{"formula": "Sr2ZnAsN", "sg": "P2_1/m, no. 11", "xc": "r²SCAN+rVV10", "K0 [GPa]": 59}
{"formula": "Ta2W", "sg": "I4/mmm", "xc": "r²SCAN+rVV10", "magnetic moment [μB/atom]": 0.00}